First-principles data

When the Zn–vacancy complex (Zn_Al–Vac_N) in wurtzite aluminium nitride in P63mc, hexagonal (charge +1, spin 1/2, about Cs symmetry, nucleus: N with 4 Al at 1.85 to 1.91 Å, 1.85 Å from the atom with the most spin, mean of 2 alike) is calculated with DD-PBE0 on HSE06 geometries, the isotropic ¹⁴N hyperfine coupling a is 5.21 MHz, the axial ¹⁴N hyperfine coupling b (A∥ = a + 2b) is 1.55 MHz, the quadrupole coupling eQVzz/h of ¹⁴N is 0.45 MHz and the net spin on the atom (in its Voronoi cell) is 0.029 electrons.